Calculated properties

N-covered Al(100) at a coverage of 12.6 N atoms/nm², starting from the clean surface, surface area of 1.27 nm² per cell
functional: r2SCAN+rVV10
remark: a rebuilt layer, which a real surface needn't reach; from a provisional projection
average N–Al ICOHP of added N bonded to 3 Al: -6.69 eV
average N–Al ICOBI of added N atoms coordinated to 3 Al: 0.81